DFT results

According to DD-RSH-CAM with spin-orbit coupling, wolframite indium tantalate has a theoretical bandgap of 6.50 eV.